Computed values

[HSE06 hybrid DFT] Li2PbSiS4 in I-42m, #121: calculated Eg (direct) = 3.10 eV, calculated Eg^SOC = 2.14 eV, calculated minimum direct band gap with spin-orbit coupling = 2.21 eV [expt.: band gap = 2.51 eV (tetragonal)]
[HSE06 hybrid DFT] K2Pb2O3 in I213, #199: calculated Eg (direct) = 2.44 eV, calculated Eg^SOC = 1.75 eV, calculated minimum direct band gap with spin-orbit coupling = 1.77 eV
[HSE06 hybrid DFT] Li3Ge3P7 in P21/m, #11: calculated Eg (direct) = 1.47 eV, calculated Eg^SOC = 1.32 eV
[HSE06 hybrid DFT] Cs2LiPS4 in Fddd, #70: calculated Eg (direct) = 3.86 eV, calculated Eg^SOC = 3.86 eV
[HSE06 hybrid DFT] Na3Mn2UTe6 in C2/m: calculated Eg (direct) = 0.52 eV
[r²SCAN+U] BaFeNpO5 in C2/c, #15: calculated Eg (direct) = 1.28 eV, calculated Eg^SOC = 0.66 eV
[GW (G0W0 from r²SCAN)] NaNbN2 in R-3m, #166: calculated Eg (direct) = 2.07 eV, spectral weight of the quasiparticle peak at the VBM = 0.74, CBM quasiparticle weight Z = 0.76, calculated Eg^SOC = 1.78 eV, calculated minimum direct band gap with spin-orbit coupling = 2.05 eV
[HSE06 hybrid DFT] Sr6Si2NBr in Fm-3m, #225: calculated Eg (direct) = 0.47 eV, calculated Eg^SOC = 0.46 eV
[HSE06 hybrid DFT] K2ZnNp3O12 in C2/m, #12: calculated Eg (direct) = 2.89 eV
[HSE06 hybrid DFT] Cu2NiSnO4 in P2/m, #10: calculated Eg (direct) = 2.09 eV, calculated Eg^SOC = 2.01 eV
[HSE06 hybrid DFT] CuN3 (cuprous azide) in I41/amd, #141: calculated Eg (direct) = 2.04 eV, calculated Eg^SOC = 2.03 eV [expt.: CuN3 (I41/a): band gap = 4.17 eV]
[GW (G0W0 from r²SCAN)] RbCaAs in P4/nmm: calculated Eg (direct) = 2.76 eV, spectral weight of the quasiparticle peak at the VBM = 0.75, CBM quasiparticle weight Z = 0.79, calculated Eg^SOC = 2.57 eV, calculated minimum direct band gap with spin-orbit coupling = 2.70 eV
[HSE06 hybrid DFT] TiCl3 in P31: calculated Eg (direct) = 2.74 eV
[HSE06 hybrid DFT] BaLu2O4 in Fd-3m: calculated Eg (direct) = 4.93 eV, calculated Eg^SOC = 4.36 eV
[HSE06 hybrid DFT] Rb2SrMgBr6 in P21/c, #14: calculated Eg (direct) = 5.58 eV, calculated Eg^SOC = 5.48 eV
[HSE06 hybrid DFT] Pb2(CN2)Cl2 in C2/m: calculated Eg (direct) = 3.24 eV, calculated Eg^SOC = 2.93 eV, calculated minimum direct band gap with spin-orbit coupling = 2.93 eV
[HSE06 hybrid DFT] NaSr2OsO6 in P-1, #2: calculated Eg (direct) = 0.75 eV
[HSE06 hybrid DFT] AgCuZnGeTe4 in I-4, #82: calculated Eg (direct) = 0.38 eV, calculated Eg^SOC = 0.13 eV, calculated minimum direct band gap with spin-orbit coupling = 0.13 eV
[HSE06 hybrid DFT] RbAl(SeO4)2 in P-3: calculated Eg (direct) = 5.99 eV, calculated Eg^SOC = 5.85 eV
[HSE06 hybrid DFT] RbCr5Se8 in C2/m, #12: calculated Eg (direct) = 1.24 eV
[HSE06 hybrid DFT] ordered Mg0.5Cd0.5S in P1, #1: calculated Eg (direct) = 2.93 eV, calculated Eg^SOC = 2.92 eV
[HSE06 hybrid DFT] Mg2MnPuO6 in R3, #146: calculated Eg (direct) = 2.61 eV
[HSE06 hybrid DFT] C5H5N3O4 in P21/c, #14: calculated Eg (direct) = 4.02 eV, calculated Eg^SOC = 3.97 eV
[HSE06 hybrid DFT] CsNaTcBr6 in P-31c: calculated Eg (direct) = 3.00 eV